Calculated properties

HSE06 run on Ga5AlNP5 [Pm], neutral Ga vacancy (site 5 of 5), 24-atom cell, from the pure elements (remark: doubtful: it includes the strain energy of another functional's geometry) finished: defect formation energy = 5.03 eV
HSE06 run on SSb2Sn2Te4 [P-3m1], substitutional Hg on the Sb site, 1 in 8 finished: calculated widest gap near the Fermi level = 0.592 eV, calculated gap between filled and empty levels = 0.000 eV
PBEsol run on FeLa [P63/mmc], neutral Fe vacancy (site 2 of 2), 32-atom cell (remark: doubtful) finished: net spin moment of the cell = 16.43 μB
MACE-MPA-0 (machine-learned potential) run on RuSeTe [P213], neutral Te vacancy, 24-atom cell, from the pure elements finished: defect formation energy = 3.57 eV